Computed values

| crystal | system | functional | remark | Born effective charge Z* of Be (average) [e] | Born effective charge Z* of Hf (average) [e] | Born effective charge Z* of O (average) [e] |
|---|---|---|---|---|---|---|
| Be-doped tetragonal (P42/nmc) HfO2 with Be on 3.12% of cation sites and compensating vacancies on 1.56% of O sites | film constrained in plane to the (111) net of the polar phase, biaxially strained by -2%, own lowest-energy orientation, alloy modeled by one Hf31BeO63 SQS | r2SCAN+rVV10 | the tetragonal cell is distorted, and is tetragonal only on average | 2.05 | 5.18 | -2.58 |